tetragonal YScN2 (P-4m2) / r2SCAN / hole mass (harmonic mean over directions) 1.239 m_e
beta-SiC, +0.75% uniaxial strain parallel to [110] / WC / hole mass (harmonic mean over directions) 0.483 m_e [observed: unstrained SiC (3C, F-43m): hole mass 0.45 m_e]
hexagonal ZnIn2TiN4 (P-6m2) / LDA / hole mass (harmonic mean over directions) 0.981 m_e
cubic perovskite BaTiO3 / WC (remark: doubtful) / hole mass (harmonic mean over directions) 1.101 m_e
monoclinic SiO2 (C2) / PBE (remark: doubtful) / hole mass (harmonic mean over directions) 3.697 m_e
Sn2GeSiO8 (I-4) / PBEsol+D3 (remark: doubtful) / hole mass (harmonic mean over directions) 7.321 m_e
trigonal Ge2BiAsTe5 (P3m1) / r²SCAN+rVV10 (remark: doubtful: the gap is so narrow that the bands may be inverted) / hole mass (harmonic mean over directions) 0.049 m_e
HgZnS2 (Cm), +3% uniaxial strain along [010], other dimensions held / r2SCAN / hole mass (harmonic mean over directions) 0.351 m_e / energy relative to the unstrained cell 5.669 meV/atom / uniaxial stress, positive in tension 2.691 GPa